Computed values

1. Ir3Pd3Pt4H2 (P-4m2): GGA-PBEsol D_calc 18.26 g/cm³, Fermi-level density of states 0.94 per eV per atom
2. YRhGa2 (Cmcm): r²SCAN D_calc 7.60 g/cm³, E_compound − E_competing phases 22 meV atom⁻¹, cohesive energy (E_coh) 4.66 eV per atom, Fermi-level density of states 0.65 per eV per atom
3. NaLiV2O6 (C2/c): r²SCAN D_calc 3.03 g/cm³, E_compound − E_competing phases 6 meV atom⁻¹, cohesive energy (E_coh) 5.42 eV per atom
4. NaBa4TlN2 (Cm): GGA-PBEsol D_calc 5.45 g/cm³, Fermi-level density of states 0.44 per eV per atom
5. Tl2InSb (P4/nmm): r²SCAN D_calc 8.94 g/cm³, E_compound − E_competing phases 120 meV atom⁻¹, Fermi-level density of states 0.27 per eV per atom
6. NaAgBi2S4 (C2/m): r²SCAN D_calc 6.11 g/cm³, E_compound − E_competing phases 10 meV atom⁻¹, cohesive energy (E_coh) 3.12 eV per atom
7. Li(NH3)Cl (Cmc2_1): vdW-DF-cx D_calc 1.38 g/cm³, E_compound − E_competing phases -18 meV atom⁻¹
8. LiLaPd2 (Fm-3m): r²SCAN D_calc 7.27 g/cm³, E_compound − E_competing phases 152 meV atom⁻¹, cohesive energy (E_coh) 3.97 eV per atom, Fermi-level density of states 0.38 per eV per atom
9. BaNb2O6 (Pbam): r²SCAN D_calc 5.56 g/cm³, E_compound − E_competing phases -51 meV atom⁻¹ [expt.: BaNb2O6 (orthorhombic): density 5.44 g/cm³ (298 K)]
10. Sr2BeO3 (Cmce): r²SCAN D_calc 4.85 g/cm³, E_compound − E_competing phases 15 meV atom⁻¹, cohesive energy (E_coh) 5.62 eV per atom
11. Rb2NbO3(OH) (P1): r²SCAN D_calc 4.34 g/cm³, E_compound − E_competing phases 17 meV atom⁻¹, cohesive energy (E_coh) 4.93 eV per atom
12. ZrF3 (P4/n): r²SCAN D_calc 5.01 g/cm³, E_compound − E_competing phases 98 meV atom⁻¹, cohesive energy (E_coh) 5.78 eV per atom [expt.: ZrF3 (phase not stated): density 4.26 g/cm³]